* Co$_{4}$GaGeAs$_{2}$ (No. 6), (001) surface: r²SCAN+rVV10 surface energy γ 1.9 J/m2
* TaRu$_{3}$ (No. 221): r²SCAN magnetic moment per atom 0.0 μ_B/atom
* Co$_{2}$NiSi$_{6}$ (No. 71): r²SCAN bulk modulus K 193 GPa
* YbSc$_{4}$O$_{6}$ (No. 63), (130) surface: RPBE adsorption energy of intact N$_{2}$ (RPBE) -0.81 eV
* Ca$_{3}$Y$_{2}$SiS$_{4}$ (No. 12), neutral S vacancy (V$_\text{S}$): r²SCAN net magnetic moment of the vacancy supercell relative to the pristine supercell 1.07 Bohr magnetons
* Th$_{4}$Ge$_{3}$Bi (No. 139), (100) surface: r²SCAN (remark: on (100), N next to Th, H to Ge and Th) r²SCAN barrier height ΔE‡ for dissociating adsorbed NH$_{3}$ 1.00 eV, E$_{TS}$ for NH$_{3}$ dissociation in r2SCAN -0.08 eV, r2SCAN dissociative adsorption energy of NH$_{3}$ (adjacent fragments) -0.74 eV
* LaNdO$_{3}$ (No. 161), O vacancy (V$_\text{O}$): the study of a defect in HSE06 (with r²SCAN's lattice and size correction) (remark: 4f levels left out) donor ionisation energy E$_{C}$ − E$_{D}$ calculated with HSE06 1.14 eV, HSE06 defect acceptor level above the VBM 4.88 eV, distance of the deepest anion-vacancy transition level from the closest band edge in HSE06 2.19 eV
* RbHf4Zr2N7 (R-3m): r²SCAN bulk modulus K 194 GPa